First-principles data

According to r2SCAN+rVV10, FeCsO2 [#122] has a net magnetic moment μ of 0.0 μ_B/atom.

At the DFT (r2SCAN) level, CaB2S4 [#82] shows a net magnetic moment μ of 0.0 μ_B/atom.

At the PBE+U level, LiNiVF7 [C2] (remark: the magnetic order is undecided) shows a net magnetic moment μ of 0.1 μ_B/atom.

According to DFT (PBE), IrRb3O4 [#139] has a net magnetic moment μ of 0.0 μ_B/atom.